DFT results

- rutile cobalt(II) fluoride: r²SCAN-L calculated direct band gap 1.38 eV